Computed values

1. 4H-silicon carbide, Zr atom occupying a Si lattice site, 4H polytype, quasi-cubic (k) Si site, neutral, 1e20 defects/cm³: HSE06 (partly with r2SCAN force constants) + T-matrix and Boltzmann transport (remark: the same calculation in r2SCAN missed its lab check; from a small supercell, whose images affect the defect strongly) lattice thermal conductivity at 300 K (perpendicular to c) 182 W/(m K), lattice thermal conductivity at 300 K (along c) 155 W/(m K)
2. ZnInGaO4 (indium gallium zinc oxide) [R3m, rhombohedral], B atom occupying a Ga lattice site, ordered model, charge +2, B relaxed off the site, no free-carrier scattering, 1e20 defects/cm³: r2SCAN + T-matrix and Boltzmann transport (remark: this method missed its lab check on dopants that give free carriers; the defect's scattering is probably a little low; the real, disordered material conducts heat much less well) lattice thermal conductivity at 300 K (perpendicular to c) 17.2 W/(m K), lattice thermal conductivity at 300 K (along c) 14.8 W/(m K)